crystal & space group & method & result \\
\hline
rubidium thallium indium chloride (RbTl$_{2}$InCl$_{6}$) & R$\bar{3}$, No. 148 & r2SCAN + SOC & SOC-induced valence-band spin splitting 0.00 meV; coefficient α of the SOC-induced valence-band spin splitting 0.00 eV Å; spin-splitting energy ΔE (CB) 0.00 meV; conduction band spin splitting parameter α$_{c}$ 0.00 eV Å \\
silver magnesium vanadium oxide (AgMgVO$_{4}$) & I$\bar{4}$, No. 82 & r2SCAN + SOC & SOC-induced valence-band spin splitting 48 meV; spin-splitting energy ΔE (CB) 0.00 meV \\
RbMgGaF6 & Imma & r2SCAN + SOC & SOC-induced valence-band spin splitting 0.00 meV; coefficient α of the SOC-induced valence-band spin splitting 0.00 eV Å; spin-splitting energy ΔE (CB) 0.00 meV; conduction band spin splitting parameter α$_{c}$ 0.00 eV Å \\
KAgMgF4 & I4mm & r2SCAN + SOC & SOC-induced valence-band spin splitting 1 meV; spin-splitting energy ΔE (CB) 0.00 meV \\
Li$_{2}$Ti$_{2}$NiPdGa$_{2}$ & P$\bar{4}$m2, No. 115 & r2SCAN + SOC & SOC-induced valence-band spin splitting 6 meV; spin-splitting energy ΔE (CB) 0.00 meV \\
strontium yttrium aluminum sulfide (Sr$_{2}$YAlS$_{5}$) & Cmc2$_{1}$, No. 36 & r2SCAN + SOC & SOC-induced valence-band spin splitting 0.00 meV; coefficient α of the SOC-induced valence-band spin splitting 0.06 eV Å; spin-splitting energy ΔE (CB) 0.00 meV \\
Pb2CdSnCl8 & P2/m & r2SCAN + SOC & SOC-induced valence-band spin splitting 0.00 meV; coefficient α of the SOC-induced valence-band spin splitting 0.00 eV Å; spin-splitting energy ΔE (CB) 0.00 meV; conduction band spin splitting parameter α$_{c}$ 0.00 eV Å \\
perovskite calcium metaplumbate & - & r2SCAN + SOC & SOC-induced valence-band spin splitting 0.00 meV; coefficient α of the SOC-induced valence-band spin splitting 0.00 eV Å; spin-splitting energy ΔE (CB) 0.00 meV; conduction band spin splitting parameter α$_{c}$ 0.00 eV Å \\